HSEsol+SOC run on SrCaZnTeO6 (space group Cm) finished: B_0 = 151 GPa
PET-OMAD-S (machine-learned potential) run on Al2S2Se (space group I41md, No. 109) finished: B_0 = 29 GPa
HISS run on Al4InP4Sb (space group I-4) finished: B_0 = 84 GPa
SevenNet-0 (machine-learned potential) run on Na3LiSr2O4 (space group Cm) finished: B_0 = 56 GPa
MACE-MPA-0 (machine-learned potential) run on LaAg2GaS4 (space group I-4) finished: B_0 = 46 GPa
DFT (PBEsol) run on TiPtSi (space group F-43m, No. 216) finished: B_0 = 180 GPa
PET-MAD-S 1.6 (machine-learned potential) run on KNaMg2Bi2 (space group P4mm, No. 99) finished: B_0 = 23 GPa
PET-MAD-S 1.6 (machine-learned potential) run on Mg2Sn3S3Se2 (space group R-3m) finished: B_0 = 60 GPa